Formula	Functional	Result
TiIr3 deposited on ZnO (0001)	r²SCAN	interfacial energy γ 0.09 J m⁻²
interface between gold and cobalt	r²SCAN	interface energy 0.851 J m⁻²; work of separation W_sep 2.425 J m⁻²
ZrGa2 deposited on ZnS (001)	r²SCAN	interfacial energy γ 0.28 J m⁻²
Zr3Ir on SiGe(110)	r²SCAN	interfacial energy γ -0.47 J m⁻²
Ni3B deposited on c-BN (001)	r²SCAN	interfacial energy γ 3.77 J m⁻²
PtSn2 deposited on c-BN (110)	r²SCAN	interfacial energy γ 3.45 J m⁻²
Mg2Au deposited on Ge (111)	r²SCAN	interfacial energy γ 0.67 J m⁻²
MgAg deposited on α-Ga2O3 (0001)	r²SCAN	interfacial energy γ -3.88 J m⁻²